DFT results

* Bi$_{3}$Sn$_{3}$AuPd (R3m): r²SCAN bulk modulus 41 GPa
* LiTiCo2H6 (Fm-3m): r²SCAN bulk modulus 148 GPa
* InPd$_{2}$Gd$_{2}$ (P4/mbm): r²SCAN bulk modulus 89 GPa
* palladium diarsenide (Pa$\bar{3}$): r²SCAN bulk modulus 122 GPa
* sodium pertechnetate (I$\bar{4}$2m): r²SCAN bulk modulus 25 GPa
* MnTaO2F4 (P1): r2SCAN+U bulk modulus 21 GPa
* rhombohedral samarium orthoaluminate: PBE bulk modulus 187 GPa; vs measured: SmAlO3 (perovskite): bulk modulus 198 GPa (adiabatic aggregate value)
* WTiC$_{2}$ (R$\bar{3}$m): r²SCAN bulk modulus 324 GPa
* K2Hg3Se4 (Pbcn): r2SCAN+rVV10 bulk modulus 27 GPa
* LiAlB2 (R3m): r²SCAN bulk modulus 89 GPa
* Pb2CoTaO6 (Fm-3m): r²SCAN bulk modulus 195 GPa
* Al$_{2}$NiRe$_{2}$ (I4/mmm): r²SCAN bulk modulus 234 GPa